Calculated properties

- monoclinic CuAuAgZn4 (space group P2/m): PET-OMat-S (machine-learned potential) (remark: doubtful) mixing energy relative to Au2AgZn4 and Cu2AgZn4 in the R-3m structure 9.519 meV/atom